Computed values

tetragonal Ir2TiY (P4/mmm) by r2SCAN+D3(BJ) => (ρλ)_ab 14.16 10⁻¹⁶ Ω m², ρλ product along [001] 8.239 10⁻¹⁶ Ω m²
SrAgIn2Sn (I4mm) by PBEsol => (ρλ)_ab 20.00 10⁻¹⁶ Ω m², ρλ product along [001] 94.36 10⁻¹⁶ Ω m², ν_VRH 0.320, longitudinal wave speed cL in a polycrystal 3.392 km/s, polycrystalline transverse sound velocity 1.746 km/s, θD from the mean sound velocity 195.8 K
rhombohedral CZr2 (R-3m) by AM05 => (ρλ)_ab 12.89 10⁻¹⁶ Ω m², ρλ product along [001] 26.28 10⁻¹⁶ Ω m²
tetragonal GaMoNi (I4mm) by optPBE-vdW => (ρλ)_ab 8.643 10⁻¹⁶ Ω m², ρλ product along [001] 12.87 10⁻¹⁶ Ω m²